DFT results

r²SCAN gives the (100) surface of SnGe2 [I-4m2] (8.4 Å film, hydrogen-capped) a nucleus-to-nucleus film thickness excluding hydrogen atoms of 6.371 Å and a smallest separation between two non-hydrogen atoms of 2.443 Å. HSE06 gives the (10-11) surface of hexagonal diamond Si [P63/mmc] (13.2 Å film, hydrogen-capped) a nucleus-to-nucleus film thickness excluding hydrogen atoms of 12.33 Å and a smallest separation between two non-hydrogen atoms of 2.318 Å.